Calculated properties

tetragonal Al1 Co1 Cu2 (No. 123), using the RuCu$_2$Al cell parameters; LDA; calculated band gap: 0.00 eV
rock-salt AgBr, -0.5% equibiaxial strain in (111); PBEsol; strain energy: 0.127 meV per atom; average in-plane stress (σ$_{xx}$ + σ$_{yy}$)/2 (tensile > 0): -0.177 GPa
hexagonal C1 Ca1 F1 K1 O3 (No. 187); HSE06@PBE; calculated smallest direct gap: 6.190 eV
SrPbHf2O6 (P4/mmm); HSE06@PBE; calculated smallest direct gap: 4.685 eV
Bi1 La1 O1 S2, isolated sheet, under an in-plane biaxial strain of +2%; HSE06@PBE; calculated smallest direct gap: 1.370 eV
orthorhombic Co1 Ni1 Pt2 (No. 65), +1% equibiaxial strain in (010); PBEsol; largest Pt–ligand distance in the first coordination shell: 2.700 Å; perpendicular strain ε$_⊥$ along the (010) normal: -1.169 %
Zr2NbCN2 (Cm), Cm order with 44% unlike pairs; r²SCAN (remark: doubtful: the average over energy may be far from the value at the Fermi level itself, and can even change the other way); density of states within about 0.4 eV of the Fermi energy: 0.426 states/eV per atom
hexagonal B4 Cr1 Mo1 (No. 191); PBE; a-axis length: 3.021 Å; cell length c: 6.305 Å; ρ$_{calc}$: 6.370 g/cm³; mean nearest-neighbour distance: 1.947 Å; shortest Cr nearest-neighbour distance: 2.294 Å; largest Cr–ligand distance in the first coordination shell: 2.294 Å
Mn4N (Pm-3m); PBEsol; second-order elastic constant C$_{44}$: 142.1 GPa; largest single-site spin moment (m$_{max}$): 2.980 μ_B; Poisson's ratio from the Hill-averaged bulk and shear moduli: 0.233; longitudinal acoustic velocity (polycrystalline average): 7.667 km/s; v$_t$ (polycrystal): 4.521 km/s; θ$_D$ from elastic constants: 692.1 K [expt.: ordered moment = 3.85 μB (perovskite type, for Mn, Mn(e) site, antiparallel to Mn(f))]
monoclinic Al1 As4 Ga3 (No. 6), -2% equibiaxial strain in (001); PBEsol; largest Ga–ligand distance in the first coordination shell: 2.467 Å; perpendicular strain ε$_⊥$ along the (001) normal: 0.924 %
MgZnO2 (P-4m2), +1.5% biaxial strain in the (001) plane; PBE; perpendicular strain ε$_⊥$ along the (001) normal: -2.357 %
rhombohedral Ge9 Sn1 (No. 160), -1.2% [1-100] uniaxial strain; PBE (remark: doubtful: the k-mesh, or the interpolation on it, may be too coarse); density of states within about 0.2 eV of the Fermi energy: 0.041 states/eV per atom
monoclinic Al1 Ga1 In2 O1 S5 (No. 8); SevenNet-l3i5 (machine-learned potential); lowest optical-branch frequency at the BZ center (negative for an imaginary mode): 41.74 cm^-1
orthorhombic Cr2 Ge6 Mo1 (No. 21); r²SCAN; calculated band gap: 0.21 eV
trigonal C1 N2 Ta6 (No. 149); PBEsol; cell volume per atom: 13.3 Å³ per atom
tetragonal Ca1 O2 Se1 Zr1 (No. 123); PBEsol; incompressibility: 110 GPa